DFT results

crystal & symmetry & case & method & remark & result \\
\hline
monoclinic HfO2 & P21/c & Rh on Hf's site, charge -2, spin 1/2, about C1 symmetry, nucleus: Rh with 5 O at 2.02 to 2.20 Å, part of the defect and with the most spin & DD-PBE0 on HSE06 geometries & - & spin-up minus spin-down electron count in the atom's Voronoi cell 0.812 electrons \\
monoclinic zirconium oxide & #14 & Au$_\text{Zr}$ defect, charge -2, spin 1/2, about C1 symmetry, nucleus: Zr with 7 O at 2.00 to 2.28 Å, 3.67 Å from the atom with the most spin & r2SCAN on HSE06 geometries & - & spin-up minus spin-down electron count in the atom's Voronoi cell 0.009 electrons \\
tetragonal ZrSiO$_{4}$ (zirconium(IV) silicate) & #141 & V$_\text{O}$-V$_\text{O}$ associate, charge +1, spin 1/2, about C2v symmetry, nucleus: Zr with 6 O at 2.11 to 2.23 Å, 2.95 Å from the atom with the most spin & DFT-HSE06 & - & spin-up minus spin-down electron count in the atom's Voronoi cell 0.148 electrons; s-orbital spin population in the atom's PAW sphere 0.005 electrons; d-orbital spin population in the atom's PAW sphere 0.087 electrons; f-electron spin density integrated over the atomic PAW sphere 0.001 electrons \\
zinc blende Si$_{0.5}$Ge$_{0.5}$ & #216 & Co$_\text{Si}$ defect, an ordered alloy, charge 0, spin 1/2, about C3v symmetry, nucleus: Ge with 4 Si at 2.39 to 2.40 Å, 6.05 Å from the atom with the most spin, mean of 3 alike & PBEsol on HSE06 geometries & another electronic state than HSE06's; may be spin-contaminated & spin-up minus spin-down electron count in the atom's Voronoi cell 0.017 electrons \\
diamond cubic elemental silicon & - & V$_\text{Si}$-Te$_\text{Si}$ associate, charge 0, spin 1, about C3v symmetry, nucleus: Si with 4 Si at 2.35 to 2.37 Å, 2.37 Å from the atom with the most spin, mean of 6 alike & PBEsol on HSE06 geometries & the ground state is unsure & spin-up minus spin-down electron count in the atom's Voronoi cell 0.046 electrons \\
4H-carborundum & - & Sc$_\text{Si}$-Sc$_\text{Si}$ associate, 4H polytype, charge -1, spin 1/2, on the quasi-cubic site of Si and the quasi-cubic site of Si, about C1 symmetry, nucleus: C with 4 Si at 1.87 to 1.90 Å, 2.85 Å from the atom with the most spin & r2SCAN on HSE06 geometries & - & spin-up minus spin-down electron count in the atom's Voronoi cell 0.064 electrons \\
zinc blende gallium monophosphide & - & V$_\text{Ga}$-Te$_\text{P}$ associate, charge +1, spin 3/2, about C3v symmetry, nucleus: P with 4 Ga at 2.36 to 2.37 Å, 3.79 Å from the atom with the most spin, mean of 3 alike & PBEsol on HSE06 geometries & the ground state is unsure; not a gapped ground state in this method & spin-up minus spin-down electron count in the atom's Voronoi cell 0.050 electrons \\
wurtzite GaN & P63mc & Fe on Ga's site next to In on Ga's site, charge +1, spin 2, about Cs symmetry, nucleus: Fe with 4 N at 1.89 to 1.94 Å, part of the defect and with the most spin & DD-PBE0 on HSE06 geometries & - & spin-up minus spin-down electron count in the atom's Voronoi cell 3.651 electrons \\
HfSiO4 & I41/amd & La on Hf's site next to La on Hf's site, charge -1, spin 1/2, about C2h symmetry, nucleus: Hf with 8 O at 2.07 to 2.33 Å, 4.51 Å from the atom with the most spin, mean of 2 alike & DFT-HSE06 & - & spin-up minus spin-down electron count in the atom's Voronoi cell -0.004 electrons; integrated p spin density inside the atomic PAW sphere 0.001 electrons; d-orbital spin population in the atom's PAW sphere -0.005 electrons \\
hexagonal boron nitride & - & Si$_\text{B}$-Si$_\text{B}$ associate, at the measured lattice, charge +1, spin 1/2, about C1 symmetry, nucleus: Si with 4 N at 1.65 to 1.93 Å, part of the defect, 2.81 Å from the atom with the most spin & r2SCAN on HSE06 geometries & - & spin-up minus spin-down electron count in the atom's Voronoi cell 0.005 electrons \\
hexagonal lanthanum(III) oxide & #164 & H$_\text{i}$-V$_\text{O}$ associate, charge -3, spin 1, on the O site with 4 La at a mean 2.39 Å, about C3v symmetry, nucleus: La with 7 O at 2.37 to 2.79 Å, 3.87 Å from the atom with the most spin, mean of 3 alike & PBEsol on HSE06 geometries & not fully relaxed & spin-up minus spin-down electron count in the atom's Voronoi cell 0.043 electrons \\
cubic indium monophosphide & #216 & V$_\text{P}$-Se$_\text{P}$ associate, charge +1, spin 1/2, about C1 symmetry, nucleus: P with 4 In at 2.55 to 2.56 Å, 2.56 Å from the atom with the most spin & DD-PBE0 on HSE06 geometries & this charge is never the stable one & spin-up minus spin-down electron count in the atom's Voronoi cell 0.053 electrons \\
HfZrO4 & Pc & Ga on Hf's site next to Ga on Hf's site, polar orthorhombic phase, Hf and Zr in alternate (001) planes, charge -1, spin 1/2, about C1 symmetry, nucleus: Hf with 7 O at 2.04 to 2.31 Å, 3.6 Å from the atom with the most spin & DD-PBE0 on HSE06 geometries & this charge is never the stable one & spin-up minus spin-down electron count in the atom's Voronoi cell 0.000 electrons \\
anatase titanium(IV) oxide & #141 & Cr$_\text{Ti}$ defect, charge 0, spin 1, about C2v symmetry, nucleus: Ti with 6 O at 1.86 to 2.04 Å, 3.02 Å from the atom with the most spin, mean of 2 alike & DFT-HSE06 & - & spin-up minus spin-down electron count in the atom's Voronoi cell 0.009 electrons; s-orbital spin population in the atom's PAW sphere 0.002 electrons; integrated p spin density inside the atomic PAW sphere 0.002 electrons; d-orbital spin population in the atom's PAW sphere 0.008 electrons \\
wurtzite AlN & P63mc & C on N's site next to Ti on Al's site, charge -1, spin 1/2, about Cs symmetry, nucleus: Ti with 1 C at 1.93 Å and 3 N at 2.02 to 2.10 Å, part of the defect and with the most spin & DD-PBE0 on HSE06 geometries & - & spin-up minus spin-down electron count in the atom's Voronoi cell 0.852 electrons \\
diamond-cubic Ge & Fd-3m & Co on Ge's site, at the measured lattice, charge -2, spin 3/2, about Td symmetry, nucleus: Ge with 4 Ge at 2.44 to 2.46 Å, 3.97 Å from the atom with the most spin, mean of 12 alike & r2SCAN on HSE06 geometries & - & spin-up minus spin-down electron count in the atom's Voronoi cell 0.019 electrons \\
β-trisilicon tetranitride & - & Ag$_\text{Si}$ defect, charge -1, spin 1, about Cs symmetry, nucleus: Si with 4 N at 1.64 to 1.75 Å, 3.0 Å from the atom with the most spin, mean of 2 alike & PBEsol on HSE06 geometries & - & spin-up minus spin-down electron count in the atom's Voronoi cell 0.003 electrons \\
corundum (aluminium oxide) & - & La$_\text{Al}$-La$_\text{Al}$ associate, charge +1, spin 1/2, about C1 symmetry, nucleus: La with 10 O at 2.11 to 3.05 Å, part of the defect, 2.64 Å from the atom with the most spin & DD-PBE0 on HSE06 geometries & - & spin-up minus spin-down electron count in the atom's Voronoi cell -0.005 electrons \\